Simulation summary

[r²SCAN] tetragonal Ba2AlNbO6 (barium aluminum niobate) in P4/mmm: lattice parameter a = 4.012 angstrom, c = 7.998 angstrom
[r²SCAN] rhombohedral ordered Cd0.4Zn0.6Te in R3m: lattice parameter a = 4.439 angstrom, c = 54.78 angstrom
[r²SCAN] tetragonal RhCo2 in P4/nmm: DOS within ~0.2 eV of EF = 1.086 states/eV per atom, spin polarization near the Fermi level = -40.61 %, highest spin magnetic moment among all atomic sites = 2.000 μ_B
[r²SCAN] orthorhombic LaY3Te4 in Cmmm, neutral vacant Y site (site 1 of 2), relative to the pure elements, supercell of 48 atoms: formation energy E_f = 0.54 eV
[HSEsol] orthorhombic gadolinium(III) fluoride, (100)-oriented surface, 9.8 Å thick layer: E_vac − E_VBM = 8.94 eV
[LDA] tetragonal CsNaTe in P4/nmm, (100)-oriented surface, 7.9 Å thick layer (remark: doubtful: it includes the strain energy of another functional's geometry): surface energy σ = 0.33 J/m²
[N12] tetragonal CaCoF4 in I4_1/a, (101)-oriented surface, 9.4 Å thick layer: highest spin magnetic moment among all atomic sites = 2.637 μ_B
[HSE03] tetragonal CdSn4Te5 in I4/mmm, neutral Cd on the Te site (next to 4 Cd and 2 Sn), 50 atoms/cell: DOS within ~0.4 eV of EF = 0.171 states/eV per atom
[r²SCAN] orthorhombic CaGe2O5, Bi substitutional on Ca, site fraction 1/4: lattice parameter a = 7.406 angstrom, lattice parameter b = 8.407 angstrom, c = 5.773 angstrom, ⟨dNN⟩ (dopant site, 8-fold coordination) = 2.462 angstrom, lattice volume change on a per-atom basis = 3.530 %
[mBEEF] orthorhombic Sc3Te4 in Cmmm, neutral vacant Te site (4-fold site), in the scandium-rich limit, using a cell of 28 atoms (remark: doubtful: it includes the strain energy of another functional's geometry): formation energy E_f = 1.23 eV
[mTASK] monoclinic MgGeO3 (magnesium metagermanate) in P2_1/m, two-dimensional structure, 1-layer slab: E_vac − E_VBM = 8.23 eV
[WC] VTlF2, (11-20)-oriented film, about 10 Å thick, orientation given in the ordered crystal's axes, with indium in place of the outermost thallium: total magnetic moment per atom = 0.75 μB/atom
[optB88-vdW] Zr2IrPtSi2 in Pmn21, (100) surface, 3.9 Å film (remark: doubtful: it includes the strain energy of another functional's geometry): surface energy σ = 2.29 J/m²
[optPBE-vdW] tetragonal Hf2Nb2Zn in I4/mmm, (110)-oriented surface, 4.7 Å thick layer: electron work function = 4.51 eV
[LDA] tetragonal Sc5As4S in I4/m, (110)-oriented surface, 12.0 Å thick layer: electron work function = 4.22 eV
[r²SCAN] monoclinic Ga3Al2PAs4 in Cm, (010)-oriented surface, 4.0 Å thick layer: E_vac − E_VBM = 5.73 eV
[r²SCAN+D3(BJ)-ATM] tetragonal Sc4CSn2 in I4/mmm, (001)-oriented surface, 22.2 Å thick layer: calculated band gap Eg = 0.00 eV
[r²SCAN] orthorhombic PtAg2Cu3 in Pmmm, Li substitutional on Ag, site fraction 1/12: DOS within ~0.4 eV of EF = 0.326 states/eV per atom
[GGA-PBEsol] orthorhombic Mn5Ga6 in Immm, (001)-oriented surface, 11.8 Å thick layer: DOS within ~0.2 eV of EF = 0.696 states/eV per atom, spin polarization near the Fermi level = -42.35 %, highest spin magnetic moment among all atomic sites = 3.388 μ_B
[GGA-PBEsol] monoclinic VNiGe in P2_1/m, (010)-oriented surface, 6.1 Å thick layer: DOS within ~0.2 eV of EF = 0.955 states/eV per atom
[rVV10] monoclinic ordered KTe0.5Se1.5 in P2_1/c, Sb substitutional on Se (site 3 of 3), site fraction 1/12: net magnetic moment of the simulation cell (spin only) = 1.006 μ_B, highest spin magnetic moment among all atomic sites = 0.116 μ_B
[LAK] tetragonal Mg2Pd5PtB in I4mm (remark: doubtful: it includes the strain energy of another functional's geometry): ΔHf = -0.54 eV atom⁻¹
[PBEsol+U] trirutile zinc tantalate, Mn substitutional on Ta, site fraction 1/8 (remark: doubtful: the moment doesn't fit the electron count, so bands are partly filled on this k-mesh): net magnetic moment of the simulation cell (spin only) = 3.091 μ_B, highest spin magnetic moment among all atomic sites = 2.962 μ_B
[r²SCAN] CrNi7 in P4/mmm, neutral Cr vacancy, 32-atom cell: DOS within ~0.4 eV of EF = 1.238 states/eV per atom, spin polarization near the Fermi level = -33.49 %, net magnetic moment of the simulation cell (spin only) = 25.27 μ_B, highest spin magnetic moment among all atomic sites = 2.559 μ_B